{"compound": "La6Pt5Au", "space_group": "C2/m, no. 12", "method": "DFT-r2SCAN", "principal EFG component Vzz at the Au site [×10²¹ V/m²]": 1.14, "electric field gradient asymmetry η at the gold nucleus": 0.82, "modulus of the gold nuclear quadrupole coupling e²Qq/h [MHz]": 15.1, "highest ν_NQR(Au) [MHz]": 8.36}